amorphous phase of In-Ga-Zn-O with 1:3:2 cation stoichiometry, O atom (bonded to 2 Ga and 1 Zn; 3.60 Å from the defect) at interstitial H (charge +1; as a hydroxyl; nearest metals Ga at 2.4 Å, Ga at 2.5 Å, Ga at 2.5 Å, Ga at 2.7 Å and In at 3.2 Å) / HSE06 on r2SCAN geometries (remark: such values missed their lab check; a learned potential made the glass) / oxygen-17 quadrupolar coupling C_Q 4.23 MHz
a-Al2O3 with an OH site density of 7.2 sites/nm², reaction O-H* + BuCHCH2 → O-(BuCHCH2·H)* (BuCHCH2 = 1-hexene), 1.11 nm² cell / r2SCAN+rVV10 (remark: one patch of a glass that a learned potential made; the slab has a lower form) / H–C separation at the saddle point for the bond that forms 1.36 Å / C–O separation at the saddle point for the bond that forms 2.22 Å / O–H separation at the saddle point for the bond that breaks 1.25 Å / TS imaginary frequency (lower bound) 852 cm-1 / zero-point energy correction to the transition-state energy relative to the separated reactants -0.05 eV
Mg/Ta co-substituted wurtzite AlN with cation-site fractions of 33.3% Mg and 16.7% Ta, stress-free, one quasi-random Al24Mg16Ta8N48 cell, single domain / hybrid DFT (HSE06) (remark: not checked against measurements; functionals disagree widely) / piezoelectric tensor component e33 2.96 C/m2
hydrogen in-diffusion at Cu(110), 1.8 H atoms/nm², from its most stable site up to 2.15 Å deep to that 2.15 to 4.3 Å deep / r2SCAN+rVV10 on rescaled rev-vdW-DF2 geometries / energy barrier for the entire pathway, neglecting zero-point vibrational energy 0.45 eV
Nb2O5 in the amorphous state, one Ar atom, at one cell's bottleneck, in a ring of 7 Nb and 7 O atoms, centred 1.84 Å from the nearest atom of the undisturbed glass, closest contact Ar to O 2.46 Å, at the transition state / r2SCAN+rVV10 (remark: a learned potential made the glass; bonds of the glass change) / rigid-host harmonic ω_max of the guest 290 cm-1 / 2nd highest harmonic vibrational wavenumber of the guest in the rigid glass 150 cm-1
B-doped wurtzite GaN with B on 4.17% of cation sites, (0001) film at +2% biaxial strain, one quasi-random Ga46B2N48 cell, uniform polarization reversal through the layered hexagonal structure / HSE06 on r2SCAN+rVV10 geometries (remark: not checked against measurements) / energy barrier for polarization reversal 457.8 meV per formula unit
aqueous oxidation of the Si-Si bond of SiH2(OH)-Si(GeH3)3 (a cluster model of SiGe) by HO2⁻, 3 further explicit waters, etchant at 1 mol/L, multistep oxidation / ωB97M-V/SMD//B3LYP-D4 (remark: this method missed its lab check) / G_rel of the reactant complex (RC) at 25 °C, with the infinitely separated reactants set to zero -10.4 kJ mol⁻¹ / activation free energy from the separated reactants to the first transition state (Si–O bond formation) at 25 °C 18.0 kJ mol⁻¹ / ΔG(separated reactants → intermediate adduct) at 25 °C -6.3 kJ mol⁻¹ / second transition-state free energy at 25 °C for silicon–oxygen bond formation with hydrogen transfer and cleavage of the Si–Si and O–O bonds, referenced to infinitely separated reactants 9.6 kJ mol⁻¹ / Gibbs free energy change from the separated reactants to the product complex at 25 °C -516.2 kJ mol⁻¹
cleavage of the Ge–Ge bond in the Ge cluster model GeH(GeH3)2-GeH3 by aqueous OH⁻, 3 further explicit waters, etchant at 1 mol/L, direct path with no adduct / LC-ωPBE-D3(BJ)/SMD//B3LYP-D4 (remark: this method missed its lab check) / G_rel of the reactant complex (RC) at 25 °C, with the infinitely separated reactants set to zero 29.5 kJ mol⁻¹ / ΔG of the intermediate vs. separated reactants (bond broken, new group bound to the center, 25 °C) 106.6 kJ mol⁻¹ / Gibbs free energy change from the isolated reactants to the second transition state (hydrogen transfer) at 25 °C 125.1 kJ mol⁻¹ / Gibbs free energy change from the separated reactants to the product complex at 25 °C 43.4 kJ mol⁻¹
single-atom Nb on a suspended graphene monolayer with a 21.8° misorientation tilt grain boundary built from pentagons and heptagons, where it lands / r2SCAN+rVV10 (remark: this method missed its lab check) / absolute out-of-plane displacement from the sheet mid-plane 1.53 Å
free-standing (101) slab of tetragonal (P42/nmc) HfO2 with 5 cation layers, indexed on a 3.6 × 3.6 × 5.2 Å cell, with 3 H2O taken up on each face per 45 Å² cell / LDA on r2SCAN+rVV10 geometries (remark: not checked against measurements; it may have no barrier to the lower form; only metastable) / ΔE vs. bulk m-phase (P21/c) and free H2O at 0 K 53.3 meV per cation
VSi2 [P6_222, no. 180], carbon at an interstitial site (C_i) / RPBE (remark: not checked against measurements) / formation energy relative to the most stable C site in the extreme V-rich limit, where a native defect has zero formation energy 0.41 eV / formation energy relative to the most stable C site in the extreme Si-rich limit, where a native defect has zero formation energy 0.17 eV / formation energy relative to the most stable C site, at the midpoint of the chemical potential range 0.00 eV
tetragonal (P42/nmc) Hf0.5Zr0.5O2 doped with 6.25 at.% Si (cation basis), clamped to the polar phase's (111) plane at 0% biaxial strain, in its own lowest orientation, one quasi-random Hf15Zr15Si2O64 cell / DFT (r2SCAN) (remark: the same calculation in r2SCAN+rVV10 missed its lab check; the tetragonal cell is distorted, and is tetragonal only on average) / average low-frequency dielectric constant at constant strain 37.7 / zero-frequency out-of-plane permittivity, strain-clamped, with the fourfold axis roughly 55° from the film normal 37.0 / smallest principal value of εr^S (static) 18.8 / intermediate principal clamped static permittivity ε^S 44.1 / largest principal static dielectric constant at fixed strain 50.1